First-principles data

At the HLE17 level, Sc2InAlN4 in R-3m shows a hole effective mass (harmonic mean over directions) of 0.721 m_e.

According to rVV10, Li2CS3 in P2_1/m has a hole effective mass (harmonic mean over directions) of 1.446 m_e, a polycrystalline shear modulus in the Voigt-Reuss-Hill approximation of 11.71 GPa, a Hill Young's modulus EH of 30.49 GPa, a ν (Hill average) of 0.302 and a polycrystalline P-wave velocity of 4.897 km/s.

According to LDA, RbGaGeBrCl5 in P1 (remark: doubtful) has a hole effective mass (harmonic mean over directions) of 2.672 m_e.

At the r2SCAN+rVV10 level, LiInGe2O6 in R3 shows a hole effective mass (harmonic mean over directions) of 2.088 m_e.

According to r2SCAN+D3(BJ)-ATM, NaAlP2SeS5 in P1 (remark: doubtful) has a hole effective mass (harmonic mean over directions) of 1.423 m_e.

At the PBEsol level, Sr2SnO2Se2 in C2/m shows a hole effective mass (harmonic mean over directions) of 0.831 m_e, a polycrystalline shear modulus in the Voigt-Reuss-Hill approximation of 27.36 GPa, a Hill Young's modulus EH of 70.57 GPa, a maximum phonon frequency at Γ (simulation cell) of 559.9 cm^-1, a ν (Hill average) of 0.289 and a polycrystalline P-wave velocity of 4.117 km/s.

According to SCAN+rVV10, CsKAg2ZrS4 in P2 (remark: doubtful) has a hole effective mass (harmonic mean over directions) of 0.805 m_e.

At the MS0 level, HgSnS in P3m1 (remark: doubtful: the gap is so narrow that the bands may be inverted) shows a hole effective mass (harmonic mean over directions) of 0.482 m_e.

At the PBEsol level, Au3VSSe3 in R3m shows a hole effective mass (harmonic mean over directions) of 0.387 m_e, a polycrystalline shear modulus in the Voigt-Reuss-Hill approximation of 16.56 GPa, a Hill Young's modulus EH of 43.31 GPa, an elastic stiffness constant C11 of 56.90 GPa and an elastic stiffness constant C12 of 24.24 GPa.

At the PBEsol level, Fr2AgBiBr2Cl4 in I4/mmm shows a hole effective mass (harmonic mean over directions) of 0.351 m_e, a polycrystalline shear modulus in the Voigt-Reuss-Hill approximation of 9.78 GPa, a Hill Young's modulus EH of 26.34 GPa, a maximum phonon frequency at Γ (simulation cell) of 247.5 cm^-1, a ν (Hill average) of 0.347 and a polycrystalline P-wave velocity of 2.758 km/s.

At the r2SCAN level, Li2SiSe2S in Cc (remark: doubtful) shows a hole effective mass (harmonic mean over directions) of 2.082 m_e.

At the LDA level, MgCdHgTe3 in Cm shows a hole effective mass (harmonic mean over directions) of 0.160 m_e.

At the LDA level, MgCd3S2Te2 in Fmm2 shows a hole effective mass (harmonic mean over directions) of 0.225 m_e.

According to mBJ, YScIn2N4 in P2/m (remark: doubtful) has a hole effective mass (harmonic mean over directions) of 0.507 m_e.

At the r2SCAN level, Ti2Ni2GeSi in R3m shows a hole effective mass (harmonic mean over directions) of 0.866 m_e.

According to PBEsol, K3RbSeTe in R3m (remark: doubtful) has a hole effective mass (harmonic mean over directions) of 2.135 m_e.

At the r2SCAN level, InGaSe2 in P2_1/m shows a hole effective mass (harmonic mean over directions) of 0.634 m_e and a maximum phonon frequency at Γ (simulation cell) of 310.2 cm^-1.

At the LDA level, Pb2CdO2I2 in C2/m shows a hole effective mass (harmonic mean over directions) of 1.128 m_e, a polycrystalline shear modulus in the Voigt-Reuss-Hill approximation of 17.48 GPa, a Hill Young's modulus EH of 44.96 GPa, a maximum phonon frequency at Γ (simulation cell) of 433.1 cm^-1, a ν (Hill average) of 0.286 and a polycrystalline P-wave velocity of 2.703 km/s.

According to PBEsol, Zr2Rh2AsP in P-4m2 has a hole effective mass (harmonic mean over directions) of 0.376 m_e, a polycrystalline shear modulus in the Voigt-Reuss-Hill approximation of 62.75 GPa, a Hill Young's modulus EH of 167.5 GPa, an elastic stiffness constant C11 of 259.9 GPa and an elastic stiffness constant C12 of 110.2 GPa.

At the PBEsol+D3 level, SrCaSnO4 in Pmc2_1 (remark: doubtful) shows a hole effective mass (harmonic mean over directions) of 1.787 m_e.

According to WC, ZnIn4P4Se in R3m has a hole effective mass (harmonic mean over directions) of 0.156 m_e.

According to rVV10, CaThI4Br2 in C2 (remark: doubtful) has a hole effective mass (harmonic mean over directions) of 1.226 m_e.

According to r2SCAN, BaSc2ZnSe5 in I4/mcm has a hole effective mass (harmonic mean over directions) of 0.557 m_e.

At the rSCAN level, Na2SnGeCl6 in R3 shows a hole effective mass (harmonic mean over directions) of 1.725 m_e.